DFT results

According to r²SCAN, of the electrons alone, NaZnP (#129) has a n of 2.797 and a Δn of 0.449.
According to PBE+U, of the electrons alone, at long wavelengths, BeFeF4 (I-4) has a n of 1.314 and a Δn of 0.005.
At the r²SCAN, of the electrons alone, at long wavelengths level, cadmium indium selenide (#121) shows a n of 2.609 and a Δn of 0.039.
According to r²SCAN, of the electrons alone, RbNa2As (#225) has a n of 2.583 and a Δn of 0.000.
At the r²SCAN, of the electrons alone level, NaTCM (#2) shows a n of 1.548 and a Δn of 0.260.
According to r²SCAN, of the electrons alone, RbLuO2 (#166) has a n of 1.880 and a Δn of 0.102.
At the r²SCAN, of the electrons alone, at long wavelengths level, RbKO (P-43m) shows a n of 1.761 and a Δn of 0.000.
At the r²SCAN, of the electrons alone, at long wavelengths level, NaBC (#194) shows a n of 2.791 and a Δn of 1.079.
At the r²SCAN, of the electrons alone, at long wavelengths level, NaAcO2 (#141) shows a n of 1.869 and a Δn of 0.043.
According to r²SCAN, of the electrons alone, rock salt lead monotelluride (#225) has a n of 4.843 and a Δn of 0.000. In the lab, it shows a refractive index of 5.5 (at 10600 nm, 298 K).
At the r²SCAN, of the electrons alone, at long wavelengths level, Sn2ClF7 (#99) shows a n of 1.542 and a Δn of 0.051.
According to r²SCAN, of the electrons alone, potassium azide (#12) has a n of 1.557 and a Δn of 0.391. Measurements on KN3 (I4/mcm) find a size of the birefringence of 0.14 (at 589 nm, approximate value).